| crystal | symmetry | case | theory | remark | result |
|---|---|---|---|---|---|
| FePdAs | P4/nmm | - | rVV10 | without LO-TO splitting | top zone-centre optical mode 286 cm-1 |
| Sr6AsP2At3 | C2/m | under uniaxial strain of +2% in the [100] direction | r2SCANh | - | computed energy band gap 2.43 eV |